| Crystal | Symmetry | Case | Theory | Result |
|---|---|---|---|---|
| Sb8Te3Se9 | Pm | uniaxial ε_[010] = +1%, ε⊥ = 0 | PBE+D3(BJ) | mean distance to the nearest neighbour 2.727 Å; shortest distance from Te to its first shell of neighbours 2.942 Å; longest distance from Te to its first shell of neighbours 2.966 Å |
| W2Ta3 | Fmmm | uniaxial ε_[100] = -3%, ε⊥ = 0 | r²SCAN | mean distance to the nearest neighbour 2.723 Å; shortest distance from W to its first shell of neighbours 2.664 Å; longest distance from W to its first shell of neighbours 3.234 Å |
| Cd7Sb | P4/mmm | at the lattice parameters of Cd7Ge | r²SCAN | mean distance to the nearest neighbour 3.065 Å; mean distance from the Sb site to its 12 nearest neighbours 3.179 Å |
| Ba3TaTi2O9 | P4/mmm | +1.12% shear strain between [100] and [001] | r²SCAN | mean distance to the nearest neighbour 2.153 Å; shortest distance from Ba to its first shell of neighbours 2.752 Å; longest distance from Ba to its first shell of neighbours 2.980 Å |
| Ba4Hf2ZrTiO12 | I4mm | uniaxial ε_[100] = -1.5%, ε⊥ = 0 | GGA-PBE | mean distance to the nearest neighbour 2.209 Å; shortest distance from Ti to its first shell of neighbours 1.927 Å; longest distance from Ti to its first shell of neighbours 2.123 Å |
| Sr2YInSe5 | Cmc21 | on the lattice of Ba2YInSe5 | GGA-PBEsol | mean distance to the nearest neighbour 2.800 Å; mean distance from the Sr site to its 8 nearest neighbours 3.336 Å |
| Zr6Au2Cu | C2/m | +3.6% shear, axes [010] and [100] | GGA-PBE | mean distance to the nearest neighbour 2.939 Å; shortest distance from Zr to its first shell of neighbours 2.936 Å; longest distance from Zr to its first shell of neighbours 3.380 Å |
| Hf2ZrTiO8 | P-42m | (001)-plane biaxial strain: +2.4%, cell clamped out of plane | r²SCAN | mean distance to the nearest neighbour 2.014 Å; shortest distance from Zr to its first shell of neighbours 2.110 Å; longest distance from Zr to its first shell of neighbours 2.397 Å |